Simulation summary

- InGaZnO4 (P2/m), antisite Zn on the In sublattice, Ga and Zn ordered in rows, charge +1, spin 1, on the In site with 6 O at a mean 2.19 Å, about Cs symmetry, nucleus: In with 6 O at 2.15 to 2.24 Å, 2.24 Å from the atom with the most spin, mean of 2 alike: r2SCAN on HSE06 geometries (remark: the isotropic part lacks core polarization) ¹¹⁵In isotropic hyperfine constant -25.6 MHz, axial hyperfine parameter b for indium-115 (with A∥ = a + 2b) -0.59 MHz
- bixbyite In2O3 (Ia-3), complex of F at an interstitial site and F at an interstitial site, charge -1, spin 1/2, about C1 symmetry, nucleus: In with 6 O at 2.11 to 2.24 Å, 4.64 Å from the atom with the most spin: DD-PBE0 on HSE06 geometries (remark: the isotropic part lacks core polarization) ¹¹⁵In isotropic hyperfine constant -15.7 MHz, axial hyperfine parameter b for indium-115 (with A∥ = a + 2b) 1.14 MHz
- zinc-blende InP (F-43m), vacancy on the P sublattice, charge 0, spin 1/2, about D2d symmetry, nucleus: In with 4 P at 2.56 to 2.57 Å, 4.33 Å from the atom with the most spin, mean of 8 alike: r2SCAN on HSE06 geometries (remark: this charge is never the stable one; a mean over unlike nuclei or directions; the isotropic part lacks core polarization; in a test radical the isotropic part was over 25% off the all-electron value) ¹¹⁵In isotropic hyperfine constant 63.5 MHz, axial hyperfine parameter b for indium-115 (with A∥ = a + 2b) 4.18 MHz